Simulation summary

CuMgLiSi₂ (R3m) by PBE → net magnetic moment μ 0.00 μB per atom
vacancy-ordered double perovskite Rb₂TeCl₆ (Fm-3m) by vdW-DF-cx → net magnetic moment μ 0.00 μB per atom
Sb₂TeI₂O₁₅ (R3c) by r2SCAN+rVV10 → net magnetic moment μ 0.00 μB per atom
wolframite-type MgWO4 (P2/c) by r2SCAN+U → net magnetic moment μ 0.00 μB per atom